Computed values

crystal, symmetry, system, method, result
Li3Tl2Br5, "C2/m, no. 12", +1% isotropic strain within the (001) plane, DFT-PBEsol, "energy relative to the unstrained cell 0.640 meV/atom; mean in-plane stress, positive in tension 0.378 GPa"
ordered Sr0.75Ca0.25Br2, "I4/mmm, no. 139", uniaxial strain ε = -1.5% along [001], PET-MAD-S 1.6 (machine-learned potential), "energy relative to the unstrained cell 1.616 meV/atom; uniaxial stress, positive in tension -1.042 GPa"